DFT results

rutile GeO2 (P42/mnm), Au on Ge's site, charge -1, spin 1, about D2h symmetry, nucleus: Ge with 6 O at 1.82 to 1.94 Å, 2.92 Å from the atom with the most spin, mean of 2 alike / PBEsol on HSE06 geometries (remark: the isotropic part lacks core polarization) / isotropic component of the germanium-73 hyperfine tensor: 3.64 MHz / ⁷³Ge axial hyperfine parameter b (defined by A∥ = a + 2b): -0.14 MHz
Ge, substitutional platinum dopant, at the measured lattice, charge -1, spin 1/2, about Cs symmetry, nucleus: Ge with 1 Pt at 2.37 Å and 3 Ge at 2.40 to 2.49 Å, 2.37 Å from the atom with the most spin / DD-PBE0 on HSE06 geometries (remark: sensitive to the k-mesh; rough, as it's sensitive to the k-mesh; the isotropic part lacks core polarization) / isotropic component of the germanium-73 hyperfine tensor: 5.08 MHz / ⁷³Ge axial hyperfine parameter b (defined by A∥ = a + 2b): 0.22 MHz